DFT (r2SCAN) predicts that a near-interface Si dangling bond with three C back-bonds at SiO2/4H-SiC(11-20) (0.8 Å into the 4H-SiC from interface 1, total charge 0, reaction: Si-H + H′2 → Si-H′ + HH′) (remark: one path at one site in one model; an end point may not be fully relaxed; the same calculation in HSE06 missed its lab check) has an initial-state energy relative to the isolated neutral passivated site and gas-phase H2 of 0.02 eV and an energy at the top of the reaction barrier, taking the isolated uncharged passivated site plus H2 in vacuum as zero of 2.67 eV.
HISS predicts that a C dangling bond (backed by three Si) near the interface of Al2O3 on 4H-SiC(0001) (0.9 Å into the 4H-SiC from interface 2, the C face, (000-1), of 4H-SiC against Al2O3, total charge 0, reaction: C-H + H′2 → C-H′ + HH′) (remark: one path at one site in one model; the same calculation in HSE06 missed its lab check) has an initial-state energy relative to the isolated neutral passivated site and gas-phase H2 of 0.46 eV and an energy of the reaction end point, taking the isolated charge-neutral passivated site plus H2(g) as zero of 0.45 eV.
HISS predicts that an O(Al)2 dangling-bond defect near the a-Al2O3/ML-MoS2 interface (1.6 Å into the amorphous Al2O3 from interface 1, total charge 0, reaction: O-H + H′2 → O-H′ + HH′) (remark: one path at one site in one model; an end point may not be fully relaxed; the path dips below its start; not checked against measurements) has an initial-state energy relative to the isolated neutral passivated site and gas-phase H2 of 0.02 eV.
r2SCAN+rVV10 predicts that an O dangling bond (backed by one Si) near the interface of SiO2 on Si0.75Ge0.25(110) strained to Si (5.7 Å into the amorphous SiO2 from interface 1, total charge 0, reaction: O-H + H′2 → O-H′ + HH′) (remark: one path at one site in one model; the same calculation in HSE06 missed its lab check) has an initial-state energy relative to the isolated neutral passivated site and gas-phase H2 of -0.06 eV, an energy at the top of the reaction barrier, taking the isolated uncharged passivated site plus H2 in vacuum as zero of 2.66 eV and an energy of the reaction end point, taking the isolated charge-neutral passivated site plus H2(g) as zero of -0.06 eV.
RPBE gives a threefold-coordinated Ga atom with one dangling bond and three N neighbours, near the interface between SiO2 and the polar faces of Al0.25Ga0.75N (0.6 Å into the Al0.25Ga0.75N from interface 1, the metal face, (0001), of Al0.25Ga0.75N against SiO2, total charge 0, reaction: among the atoms of Ga-H + H′2, a step that breaks Ga-H and H-H and forms Ga-O and H-H) (remark: one path at one site in one model; the H2 is bound to the site; not checked against measurements) an initial-state energy relative to the isolated neutral passivated site and gas-phase H2 of 0.09 eV.
RPBE predicts that an As dangling bond (backed by one Al, one Ga and one In) near the interface of Al2O3 on As-terminated In0.5Ga0.5As(001) (1.1 Å into the In0.5Ga0.5As from interface 1, the upper As-terminated (001) face of In0.5Ga0.5As against Al2O3, total charge 0, reaction: As-H + H′2 → As-H′ + HH′) (remark: one path at one site in one model; an end point may not be fully relaxed; not checked against measurements) has an initial-state energy relative to the isolated neutral passivated site and gas-phase H2 of 0.90 eV.